DFT results

* CoNi<sub>2</sub>Sn<sub>4</sub> in C2/m, (110) surface, film thickness 3.8 Å: HSE03 average DOS within approximately ±0.2 eV of the Fermi level 0.395 states/eV per atom, spin polarization near the Fermi level -10.72 %, largest atomic spin magnetic moment 2.027 μB
* Au<sub>2</sub>In, (101) film, with a thickness of about 9 Å: DFT-HSE06 (remark: doubtful: this k-mesh is coarse for a metal) work function 4.5 eV
* Sc<sub>2</sub>Mn<sub>2</sub>SiGe in Pmn2<sub>1</sub>: DFT-HSE06 (remark: not the ground state) magnetic moment per atom 1.3 μB/atom
* MoCo<sub>8</sub> in I4/mmm: DFT-r2SCAN (remark: doubtful) cell volume per atom 11 A^3/atom
* Ti<sub>3</sub>GaN in P4/mbm, (100) surface, film thickness 5.7 Å: DFT-r2SCAN average nearest-neighbour interatomic distance 2.101 Å, slab thickness between the outermost nuclei 4.718 Å, shortest interatomic distance 1.883 Å
* Ti<sub>7</sub>VSi<sub>8</sub> in Pmmm: DFT-HSE06 enthalpy of formation -0.5 eV per atom
* LaMnAl<sub>3</sub> in Pm-3m, Al<sub>La</sub><sup>×</sup>, relative to the pure elements, supercell of 40 atoms: DFT (LDA) (remark: doubtful: it includes the strain energy of another functional's geometry) formation energy 3.5 eV
* Mn<sub>3</sub>Fe<sub>4</sub> in C2/m, (100) surface, film thickness 8.0 Å: DFT-PBEsol calculated VBM–CBM gap 0.0 eV
* Rb<sub>2</sub>NaZrOF<sub>5</sub> in I4mm: DFT-PBEsol calculated VBM–CBM gap 5.3 eV
* tantalum diselenide, Cl<sub>Se</sub> in a sheet, 1/24 substitution: DFT-r2SCAN calculated energy gap between occupied and unoccupied states 0.000 eV
* WCo<sub>2</sub>Ni in P4/mmm: optB88-vdW average DOS within approximately ±0.4 eV of the Fermi level 0.856 states/eV per atom
* BaScAuS3 in Cmcm, neutral Au-on-S antisite (3-fold site), 36-atom cell, from the pure elements: DFT-PBEsol formation energy 2.9 eV